Computed values

[scalar-relativistic LDA] tantalum–lead neutral-atom pair in isolation, zero of energy at infinitely separated atoms, lowest electronic state obtained (remark: not checked against measurements; lacks spin-orbit coupling, which matters here): pair potential V(r) at r = 2 Å = 1.637 eV, pair potential V(r) at r = 2.2 Å = -1.756 eV, pair potential V(r) at r = 2.4 Å = -2.956 eV
[scalar-relativistic Hartree-Fock] technetium–rhenium neutral-atom pair in isolation, zero of energy at infinitely separated atoms, lowest electronic state obtained (remark: not checked against measurements): pair potential V(r) at r = 0.8 Å = 647.1 eV, pair potential V(r) at r = 0.9 Å = 381.8 eV, pair potential V(r) at r = 1 Å = 228.2 eV
[scalar-relativistic PBE0] lanthanum–rhenium neutral-atom pair in isolation, zero of energy at infinitely separated atoms, lowest electronic state obtained (remark: not checked against measurements; lacks spin-orbit coupling, which matters here): pair potential V(r) at r = 1.8 Å = 1.874 eV, pair potential V(r) at r = 2 Å = -2.232 eV, pair potential V(r) at r = 2.2 Å = -3.383 eV
[scalar-relativistic LDA] an isolated pair of neutral Os and Ir atoms, lowest electronic state found, relative to the separate atoms (remark: not checked against measurements): pair potential V(r) at r = 0.45 Å = 7664.1 eV, pair potential V(r) at r = 0.5 Å = 5365.1 eV, pair potential V(r) at r = 0.6 Å = 2719.0 eV, pair potential V(r) at r = 0.7 Å = 1488.5 eV, pair potential V(r) at r = 0.8 Å = 848.9 eV, pair potential V(r) at r = 0.9 Å = 496.3 eV